DFT results

At the r²SCAN level, orthorhombic WZr₃N₆ [No. 45] shows a ρ_calc of 7.09 g/cm3 and an E_coh of 6.77 eV atom⁻¹.
According to r²SCAN, hexagonal V₂NbC [No. 194] has a ρ_calc of 6.72 g/cm3, a formation energy with respect to competing phases of 142 meV atom⁻¹, an E_coh of 6.15 eV atom⁻¹ and a DOS(E_F) of 0.91 per eV per atom.
According to r²SCAN, orthorhombic HfC₂N₄ [No. 60] has a ρ_calc of 3.80 g/cm3, a formation energy with respect to competing phases of 24 meV atom⁻¹ and an E_coh of 6.46 eV atom⁻¹.
According to r²SCAN, trigonal Ta₂Sr₄O₉ [No. 165] has a ρ_calc of 6.21 g/cm3, a formation energy with respect to competing phases of 42 meV atom⁻¹ and an E_coh of 6.46 eV atom⁻¹.
At the r²SCAN level, tetragonal SnGaAgSe₄ [No. 82] shows a ρ_calc of 5.27 g/cm3, a formation energy with respect to competing phases of 3 meV atom⁻¹ and an E_coh of 3.21 eV atom⁻¹. Experimentally, SnGaAgSe4 (tetragonal) has a density of 5.419 g/cm³ (calculated from X-ray cell).
According to PBEsol, YPtBi [F-43m] has a ρ_calc of 11.13 g/cm3, a formation energy with respect to competing phases of -149 meV atom⁻¹ and a DOS(E_F) of 0.02 per eV per atom.
According to r²SCAN, monoclinic CaYO₄ [No. 8] has a ρ_calc of 3.84 g/cm3, a formation energy with respect to competing phases of 104 meV atom⁻¹ and an E_coh of 5.52 eV atom⁻¹.
At the r2SCAN+rVV10 level, zincblende GaSb shows a ρ_calc of 5.59 g/cm3, a formation energy with respect to competing phases of -206 meV atom⁻¹ and an E_coh of 3.12 eV atom⁻¹. In experiments on it, the density is 5.6137 g/cm³ (single crystal, 298 K) and the cohesive energy is 2.99 eV per atom (enthalpy of atomisation).